DFT results

crystal & space group & case & theory & remark & result \\
\hline
clean molybdenum (110) surface & - & reaction Ta(NMe2)5 → TaC8H23N4* + C2H6N* + H* (in which further bonds part too; Ta(NMe2)5 = pentakis(dimethylamido)tantalum), 1.12 nm² cell, gas at 10 Pa & transition-state theory on rev-vdW-DF2//r²SCAN+rVV10 & this method missed its lab check on sticking probabilities; a lower path may exist; other bonds change too & log10 of the backward rate constant (s⁻¹) at 250 °C -9.2; log10 of the probability of reaction per gas-surface collision at 250 °C 0.0 \\
amorphous HfO2 film surface with an areal OH density of 6.7/nm² & - & reaction O-H* + HfCp(NMe2)3 → O-Hf(C5H5)(NMe2)2* + HNMe2 (HfCp(NMe2)3 = (cyclopentadienyl)tris(dimethylamido)hafnium) at a full inhibitor layer of iodoethane (bound by EtI → C2H5* + I*; 1.7 per nm²), less one molecule per cell,, 1.19 nm² cell & r²SCAN+rVV10 & not checked against measurements; one patch of a glass that a learned potential made & transition-state energy referenced to the reactants at infinite separation -0.83 eV; E_a from the adsorbed state 0.53 eV; TS energy on the inhibited surface relative to that on the uninhibited surface, each at its best site 0.90 eV; energy of the adsorbed products relative to the separated reactants -1.37 eV; reaction energy from the separated reactants to the separated products -1.07 eV \\
bixbyite In2O3 & Ia-3 & F on O's site & r²SCAN with HSE06 band edges + a hydrogenic model with r²SCAN's band mass & the host's gap may be too narrow; this method missed its lab check & (+/0) CTL above the VBM 2.58 eV; (+/0) CTL below the CBM 0.03 eV \\
Ti(C2H4)Br3(ads) → TiBr3(ads) + C2H4(ads) on Al3Ti(110) with Al termination & - & - & harmonic transition-state theory on RPBE//rev-vdW-DF2 & - & log10(k_1/s⁻¹), forward step, T = 200 °C 8.6; log10(k_1/s⁻¹), forward step, T = 300 °C 9.4; log10(k_1/s⁻¹), forward step, T = 400 °C 10.0 \\
a-InGaZnO4 (cooling rate 3 K/ps) & - & O atom (neighbours Zn at 1.91 Å (which has 4 O), Ga at 1.92 Å (5 O), In at 2.13 Å (6 O)), defect-free, quenched sample 2, 1 eV broadening, energy scale calibrated to ZnO's measured peak & r²SCAN with a full core hole & not checked against measurements; a learned potential made the glass & O K-edge XAS peak cross-section (1st of 3 peaks) 1.08 Mb; absolute height of the 2nd of 3 peaks in the oxygen K-edge absorption spectrum 0.75 Mb; O K-edge absorption cross section at the 3rd of 3 peaks 0.61 Mb \\
supported Pd_2 cluster on bare GaN(10-10) & - & lowest form found, unreacted with the surface & r²SCAN+rVV10 & this method missed its lab check & island binding energy per atom with respect to well-separated adatoms (> 0 if bound) 0.19 eV; E_detach (one atom to an isolated adatom) 0.37 eV; E_b = (E_slab + n E_atom − E_cluster/slab)/n 3.14 eV \\
AlMe3 adsorbed on bare hexagonal La2O3(0001) & - & coverage 0.83 per nm², intact & r²SCAN+rVV10 & not checked against measurements & adsorption energy referenced to half a gas-phase Al2Me6 dimer -1.99 eV \\
hexagonal ZnO (zinc oxide) & P6_3mc & interstitially incorporated lithium at the (10-10)-plane IDB* between inversion domains, charge +1 & HSE06 on r²SCAN geometries & not checked against measurements & defect–fault interaction energy at the energetically preferred fault site, negative if attractive -0.232 eV \\